Task: estimate the r2SCAN with HSE06 band edges result for the As interstitial in ZnInGaO4 (R3m) (remark: a lower state may be missing; the guest may have taken a host atom's site; an unsure finite-size correction; the host's gap may be too narrow).
Answer: charge-state transition level (+5/+3) referenced to the VBM 1.44 eV and charge-state transition level (+5/+3) under the CBM 1.58 eV

Q: What does DFT (PBEsol) give for the band of the bend of CH bonded to two C and Ru (mixed with the C-C stretch of CH bonded to two C and Ru; the 4th highest in wavenumber of 5 such; 2 modes per cell) at the reacting site after the step O-H* + Ru(EtCp)(dmpd) → O-Ru(EtCp)* + Hdmpd (dmpd = 2,4-dimethylpentadienyl) on α-cristobalite SiO2(101) surface with 4.9 single silanol groups per nm² (supercell cross-section 1.6 nm²) (remark: not checked against measurements; the product may have lower forms; rough, from few k-points)?
A: The IR band intensity per simulation cell (sum over both field directions parallel to the surface) is 35 km/mol.